DFT results

A neutral missing C atom (V_C) in Ta5CN4 (P-6m2, #187) (40-atom cell) was studied in DFT-HSE06, where its electronic DOS in a window of about ±0.4 eV centered on the Fermi energy equals 0.177 states/eV per atom.